Calculated properties

We ran r2SCAN meta-GGA on a Ga atom (neighbours O at 1.82, 1.83 and 1.83 Å; nearest metal Zn at 2.77 Å; 1.51 Å from the defect) with the most spin in its sphere at an O vacancy (charge +1; the missing O was bonded to 1 Ga and 2 Zn; nearest metals Ga at 1.5 Å, Zn at 1.8 Å, Zn at 2.1 Å, Zn at 3.4 Å and Ga at 3.6 Å) in amorphous InGaZnO4 with a low mass density of 5.24 g cm⁻³ (remark: a learned potential made the glass; this form is never the stable one in HSE06) and found that its l = 0 component of the spin population in the atom's PAW augmentation sphere is 0.049 electrons, its p-orbital spin population in the atom's PAW sphere is 0.074 electrons and its d-orbital spin population in the atom's PAW sphere is 0.015 electrons.

We ran HSE06 on r2SCAN geometries on a Ga atom (neighbours O at 1.84, 1.85, 1.86 and 1.89 Å; nearest metal Ga at 3.28 Å; 3.02 Å from the defect) at interstitial H (charge 0; as unbonded H; nearest metals Ga at 2.2 Å, Ga at 2.9 Å, Ga at 3.0 Å, Ga at 3.1 Å and Ga at 3.1 Å) in non-crystalline In-Ga oxide of metal composition In:Ga = 1:5 (remark: a learned potential made the glass; this form is never the stable one in HSE06) and found that its l = 0 component of the spin population in the atom's PAW augmentation sphere is -0.001 electrons, its p-orbital spin population in the atom's PAW sphere is -0.001 electrons and its d-orbital spin population in the atom's PAW sphere is 0.000 electrons.